Simulation summary

bare, unpassivated (110) RuAl, surface Al atom (bonded to 6 Ru and 3 Al, and to F of the adsorbate; level with the adsorbate-free surface's top heavy atom) beside reacted CF2 (split into CF (on Ru) and F (on Al)), θ = 1.00 nm⁻² by PBEsol ΔSCF on r2SCAN+rVV10 geometries (remark: its lab check passed, but had no case like this; its calibration, in a metal, may not carry over; other products may be lower) → BE(Al 2p3/2) relative to the Fermi edge with single-line experimental calibration 72.71 eV
the sublimation Al2(C2H6NO)2(Et)4(s) → Al2(C2H6NO)2(Et)4(g) (C2H6NO has SMILES NCC[O-]), molecular crystal, space group P21/c, 2 formula units per primitive cell by rev-vdW-DF2 (remark: this method missed its lab check on differences between like compounds; probably too high, as the crystal has no thermal expansion or disorder) → molar sublimation entropy Δ_subS_m(298 K, 1 bar) 261 J/(mol K)